First-principles data

formula; space group; theory; atomic volume [A^3/atom]
intermetallic SrPtAuIn; R3m; r2SCAN+SOC; 24.6